Calculated properties

| formula | space group | method | formation enthalpy [eV atom⁻¹] |
|---|---|---|---|
| Ca3GeO | Pnma, #62 | HSE06 hybrid DFT | -1.60 |
| BNaO4Si | Cc, #9 | r2SCAN meta-GGA | -2.70 |
| MgNY3 | Pm-3m, #221 | r2SCAN meta-GGA | -0.83 |
| AgAl13K2Te20 | P1, #1 | r²SCAN+rVV10 | -0.59 |
| Tl3VO4 (thallium(I) orthovanadate) | Imm2, #44 | r2SCAN meta-GGA | -1.68 |
| Al23O7 | P3m1, #156 | DFT (PBEsol) | -1.12 |
| Ag6Al2Re | I4/mmm, #139 | DFT (PBEsol) | -0.04 |
| Ca2NaO10Ta3 | P2_1, #4 | r2SCAN meta-GGA | -3.16 |